Simulation summary

1. Cd2AsCl (R3m): WC volume 28.6 Å³/atom